Ti on In's site next to interstitial O in bixbyite In2O3 (Ia-3) (charge +2, spin 1/2, on the In site with 6 O at a mean 2.19 Å, about C1 symmetry, nucleus: In with 6 O at 2.08 to 2.29 Å, 3.21 Å from the atom with the most spin) was studied in hybrid DFT (HSE06) (remark: the isotropic part lacks core polarization), where its isotropic ¹¹⁵In hyperfine coupling a equals -17.0 MHz and its axial ¹¹⁵In hyperfine coupling b (A∥ = a + 2b) equals -0.32 MHz.
Within r2SCAN on HSE06 geometries, phosphorus on the indium site next to phosphorus on the indium site in indium monophosphide (charge -1, spin 1/2, about C1 symmetry, nucleus: In with 4 P at 2.55 to 2.57 Å, 3.74 Å from the atom with the most spin) (remark: this charge is never the stable one; the isotropic part lacks core polarization; in a test radical the isotropic part was over 25% off the all-electron value) is found to have an isotropic ¹¹⁵In hyperfine coupling a of 239 MHz and an axial ¹¹⁵In hyperfine coupling b (A∥ = a + 2b) of 6.72 MHz.